First-principles data

intermetallic ScRhCuAu (space group Pmmm, no. 47) was studied in DFT (LDA), where its mean density of states in a window of roughly ±0.2 eV centred on EF equals 0.139 states/eV per atom.
HgZn3Se2Te2 (space group R3m, no. 160) (+2% uniaxial strain along [1-100], other dimensions held) was studied in MACE-MPA-0 (machine-learned potential), where its lowest optical phonon frequency at Γ (imaginary shown as negative) equals 26.09 cm⁻¹.
Within DFT-PBEsol, Cu2CdGeSSe3 (space group Cm, no. 8) is found to have a Hill shear modulus of 25.40 GPa, an E_VRH of 67.89 GPa, a Poisson's ratio (Voigt–Reuss–Hill average) of 0.337, a polycrystalline longitudinal sound velocity of 4.313 km s⁻¹, an isotropic aggregate VS of 2.140 km s⁻¹ and a Debye characteristic temperature from elastic data of 256.2 K.
Within DFT (r2SCAN), cubic silicon diarsenide is found to have a B0 of 90 GPa.